DFT results

rVV10 run on Ca₂OsKO₆ (space group Fm3̄m) finished: electronic density of states near the Fermi level (within about 0.2 eV) = 0.467 states/eV per atom, spin polarization P close to the Fermi level = 25.58 %, largest local spin magnetic moment μ_spin = 0.187 μ_B
DFT (PBE) run on W3Mo4 (space group Fmmm), +1.6% biaxial strain in the (001) plane finished: electronic density of states near the Fermi level (within about 0.2 eV) = 0.570 states/eV per atom, E(ε) − E(0) = 11.09 meV per atom, avg. in-plane stress (+ = tension) = 6.949 GPa
LAK run on MoNbO₅ (space group Amm2) (remark: doubtful) finished: electronic density of states near the Fermi level (within about 0.2 eV) = 0.122 states/eV per atom
DFT (PBEsol) run on ordered Nb₀.₅Ta₀.₅B (space group P4/mmm) finished: electronic density of states near the Fermi level (within about 0.2 eV) = 0.206 states/eV per atom, average Fermi velocity = 5.435 10⁵ m/s
DFT (PBEsol) run on Zr₂NbO₆ (space group P3̄m1), ε_biax = +1.2% in the (0001) plane (remark: doubtful: the average over energy may be far from the value at the Fermi level itself, and can even change the other way) finished: electronic density of states near the Fermi level (within about 0.2 eV) = 0.676 states/eV per atom
DFT (PBE) run on NiCuF₄ (space group Cmmm), uniaxial strain ε = +1.5% along [100] (remark: doubtful) finished: electronic density of states near the Fermi level (within about 0.2 eV) = 0.617 states/eV per atom, spin polarization P close to the Fermi level = 93.97 %, largest local spin magnetic moment μ_spin = 1.563 μ_B, E(ε) − E(0) = 1.788 meV per atom, tension-positive uniaxial stress = 2.327 GPa
rSCAN run on RuMoGe₂ (space group P2₁) finished: electronic density of states near the Fermi level (within about 0.2 eV) = 0.629 states/eV per atom
DFT (PBE) run on Nb₂W (space group P3̄m1), +1% (0001) biaxial strain, out-of-plane dimension fixed finished: electronic density of states near the Fermi level (within about 0.2 eV) = 0.982 states/eV per atom, E(ε) − E(0) = 4.864 meV per atom, avg. in-plane stress (+ = tension) = 4.206 GPa
RPBE run on NiPdBaAs₂ (space group I4̄m2), ε_biax = +1% in the (110) plane finished: electronic density of states near the Fermi level (within about 0.2 eV) = 0.770 states/eV per atom, E(ε) − E(0) = 0.842 meV per atom, avg. in-plane stress (+ = tension) = 0.551 GPa
DFT (PBE) run on Pd₅Co₂Fe₃ (space group C2/m), ε_biax = -0.8% in the (100) plane finished: electronic density of states near the Fermi level (within about 0.2 eV) = 0.879 states/eV per atom, spin polarization P close to the Fermi level = -67.62 %, largest local spin magnetic moment μ_spin = 2.996 μ_B, E(ε) − E(0) = 1.755 meV per atom, avg. in-plane stress (+ = tension) = -2.502 GPa
DFT (PBEsol) run on cubic PbBaO₃ (space group Pm3̄m) (remark: doubtful) finished: electronic density of states near the Fermi level (within about 0.2 eV) = 0.114 states/eV per atom
DFT (PBEsol) run on Pd₂Fe₃Re₃ (space group Amm2) finished: electronic density of states near the Fermi level (within about 0.2 eV) = 0.848 states/eV per atom, spin polarization P close to the Fermi level = 28.64 %, largest local spin magnetic moment μ_spin = 1.890 μ_B
DFT (PBE) run on BiGaFe₃Mn₃ (space group P6̄m2) finished: electronic density of states near the Fermi level (within about 0.2 eV) = 0.874 states/eV per atom, spin polarization P close to the Fermi level = 13.09 %, largest local spin magnetic moment μ_spin = 2.047 μ_B
DFT (r2SCAN) run on Co₂IrTa (space group P4/mmm), [110], [001] shear strain component = +3.38% finished: electronic density of states near the Fermi level (within about 0.2 eV) = 0.638 states/eV per atom, average Fermi velocity = 3.395 10⁵ m/s, E(ε) − E(0) = 9.201 meV per atom, tangential stress = 6.798 GPa
rev-vdW-DF2 run on PtSi (space group P2₁3) finished: electronic density of states near the Fermi level (within about 0.2 eV) = 0.227 states/eV per atom
DFT (PBE) run on TaFeSe₄, two-dimensional structure, uniaxial strain of +3.6% parallel to the shortest primitive vector finished: electronic density of states near the Fermi level (within about 0.2 eV) = 0.298 states/eV per atom, E(ε) − E(0) = 10.58 meV per atom, in-plane uniaxial stress (+ tensile, − compressive) = 2.844 N/m
DFT (LDA) run on Ge₂MnTe₄, two-dimensional structure finished: electronic density of states near the Fermi level (within about 0.2 eV) = 0.464 states/eV per atom, spin polarization P close to the Fermi level = -60.01 %, largest local spin magnetic moment μ_spin = 2.594 μ_B
rev-vdW-DF2 run on GaSc₃C (space group Pm3̄m) (remark: doubtful) finished: electronic density of states near the Fermi level (within about 0.2 eV) = 0.160 states/eV per atom
DFT (LDA) run on ReSnS₂Se₂ (space group P3m1) finished: electronic density of states near the Fermi level (within about 0.2 eV) = 0.491 states/eV per atom
PBEsol+D3 run on GaCuS₂ (space group P4/mmm), uniaxial strain ε = -1.6% along [001] finished: electronic density of states near the Fermi level (within about 0.2 eV) = 0.369 states/eV per atom, average Fermi velocity = 7.054 10⁵ m/s
DFT (PBEsol) run on Ru₂SrPbO₆ (space group Imm2) finished: electronic density of states near the Fermi level (within about 0.2 eV) = 0.574 states/eV per atom, spin polarization P close to the Fermi level = -15.88 %, largest local spin magnetic moment μ_spin = 1.074 μ_B
DFT (PBE) run on Pb₅Si₃ (space group P3m1), P = 2 GPa finished: electronic density of states near the Fermi level (within about 0.2 eV) = 0.462 states/eV per atom
WC run on VSe (space group P6₃/mmc) (remark: not the ground state) finished: electronic density of states near the Fermi level (within about 0.2 eV) = 0.807 states/eV per atom, average Fermi velocity = 2.315 10⁵ m/s, spin polarization P close to the Fermi level = 54.73 %, largest local spin magnetic moment μ_spin = 1.834 μ_B
DFT (PBE) run on osbornite (TiN) finished: electronic density of states near the Fermi level (within about 0.2 eV) = 0.429 states/eV per atom, average Fermi velocity = 6.955 10⁵ m/s, shear modulus (VRH average) = 188.7 GPa, Young's modulus E in the Hill approximation = 461.4 GPa, c11 = 583.6 GPa, c12 = 124.6 GPa; vs expt.: shear modulus = 192 GPa (cubic), Young's modulus = 345 GPa, C11 = 625 GPa (cubic), C12 = 171 GPa (cubic)
RPBE+SOC run on orthorhombic NiGe, +3% (001) biaxial strain, out-of-plane dimension fixed finished: electronic density of states near the Fermi level (within about 0.2 eV) = 0.306 states/eV per atom
DFT (r2SCAN) run on TiYO₃ (space group Pm3̄m) finished: electronic density of states near the Fermi level (within about 0.2 eV) = 0.381 states/eV per atom
DFT (PBEsol) run on AgFeSi₂ (space group Pmn2₁), P = 6 GPa finished: electronic density of states near the Fermi level (within about 0.2 eV) = 0.265 states/eV per atom, spin polarization P close to the Fermi level = 40.83 %, largest local spin magnetic moment μ_spin = 1.035 μ_B
WC run on CoPb (space group Pm-3m), on the lattice of CoSn finished: electronic density of states near the Fermi level (within about 0.2 eV) = 1.044 states/eV per atom, average Fermi velocity = 2.777 10⁵ m/s, spin polarization P close to the Fermi level = -57.01 %, largest local spin magnetic moment μ_spin = 0.600 μ_B
DFT (PBE) run on Ga (space group Cmce), +1.2% biaxial strain in the (100) plane finished: electronic density of states near the Fermi level (within about 0.2 eV) = 0.225 states/eV per atom, E(ε) − E(0) = 1.156 meV per atom, avg. in-plane stress (+ = tension) = 0.761 GPa
DFT (PBE) run on CSi₇ (space group Pm), uniaxial strain ε = -1.5% along [100] finished: electronic density of states near the Fermi level (within about 0.2 eV) = 0.079 states/eV per atom, E(ε) − E(0) = 3.052 meV per atom, tension-positive uniaxial stress = -3.611 GPa
DFT (r2SCAN) run on Ag₂Mo₅ (space group Fmmm), ε_biax = -2.25% in the (001) plane finished: electronic density of states near the Fermi level (within about 0.2 eV) = 0.661 states/eV per atom, E(ε) − E(0) = 23.84 meV per atom, avg. in-plane stress (+ = tension) = -10.95 GPa
DFT (PBEsol) run on RbNiFeAs2 (space group I-4m2), on the lattice of KNiFeAs2 finished: electronic density of states near the Fermi level (within about 0.2 eV) = 0.500 states/eV per atom